First-principles data

- Cu7In (Fm-3m, No. 225), neutral Cu vacancy (next to 12 Cu), periodic cell with 32 atoms: DFT (r2SCAN) average nearest-neighbor outward relaxation at the defect site -0.002 Å, displacement d_max of the most displaced host atom 0.002 Å
- Cd4Hg2Se5Te (Cm), neutral Te-on-Se antisite (site 5 of 5), 36-atom cell: DFT (r2SCAN) average nearest-neighbor outward relaxation at the defect site 0.130 Å, displacement d_max of the most displaced host atom 0.145 Å
- YAuO2 (P63/mmc), neutral O vacancy, 32-atom cell: DFT (r2SCAN) average nearest-neighbor outward relaxation at the defect site -0.179 Å, displacement d_max of the most displaced host atom 0.779 Å
- Ni4Zn (R-3m), neutral Ni vacancy (next to 12 Ni), 35-atom cell: DFT (PBEsol) average nearest-neighbor outward relaxation at the defect site -0.026 Å, displacement d_max of the most displaced host atom 0.042 Å
- Sr5MgZn2 (Fmmm), neutral Mg-on-Zn antisite, 32-atom cell: DFT (r2SCAN) average nearest-neighbor outward relaxation at the defect site 0.083 Å, displacement d_max of the most displaced host atom 0.151 Å
- ZrAuCu4 (F-43m, No. 216), neutral Cu vacancy, periodic cell with 24 atoms: DFT (r2SCAN) average nearest-neighbor outward relaxation at the defect site -0.066 Å, displacement d_max of the most displaced host atom 0.077 Å
- V5W11 (P4/mmm, No. 123), neutral W vacancy (site 1 of 4), periodic cell with 32 atoms: DFT (r2SCAN) average nearest-neighbor outward relaxation at the defect site -0.064 Å, displacement d_max of the most displaced host atom 0.064 Å
- Hf3PdNiAuAl3 (P3), neutral Hf vacancy, 27-atom cell: DFT (r2SCAN) average nearest-neighbor outward relaxation at the defect site -0.052 Å, displacement d_max of the most displaced host atom 0.207 Å
- ZrWCoSi2 (I-4m2, No. 119), neutral Co vacancy, periodic cell with 25 atoms: DFT (r2SCAN) average nearest-neighbor outward relaxation at the defect site -0.082 Å, displacement d_max of the most displaced host atom 0.182 Å
- Mg3Pd (P6_3cm, No. 185), neutral Pd on the Mg site (site 4 of 4), periodic cell with 24 atoms: DFT (r2SCAN) average nearest-neighbor outward relaxation at the defect site -0.088 Å, displacement d_max of the most displaced host atom 0.445 Å
- SrLa2Ag (P4mm, No. 99), neutral La on the Sr site, periodic cell with 32 atoms: DFT (r2SCAN) average nearest-neighbor outward relaxation at the defect site -0.064 Å, displacement d_max of the most displaced host atom 0.212 Å
- Sc5PdGa4 (P4/mmm, No. 123), neutral Sc on the Pd site, periodic cell with 40 atoms: DFT (r2SCAN) average nearest-neighbor outward relaxation at the defect site 0.127 Å, displacement d_max of the most displaced host atom 0.222 Å
- MgZn2S3 (I-4m2), neutral Mg vacancy, 30-atom cell: DFT (r2SCAN) average nearest-neighbor outward relaxation at the defect site -0.093 Å, displacement d_max of the most displaced host atom 0.139 Å
- Mg5Ga4Al4 (P-1, No. 2), neutral Mg vacancy (4-fold site), periodic cell with 26 atoms: DFT (r2SCAN) average nearest-neighbor outward relaxation at the defect site -0.102 Å, displacement d_max of the most displaced host atom 0.122 Å
- Ta4NbMo3 (Pmmm), neutral Nb vacancy, 32-atom cell: DFT (r2SCAN) average nearest-neighbor outward relaxation at the defect site -0.070 Å, displacement d_max of the most displaced host atom 0.079 Å
- YbMnSb2 (P4/nmm, No. 129), neutral Sb vacancy (8-fold site), periodic cell with 32 atoms: DFT (PBEsol) average nearest-neighbor outward relaxation at the defect site -0.061 Å, displacement d_max of the most displaced host atom 0.147 Å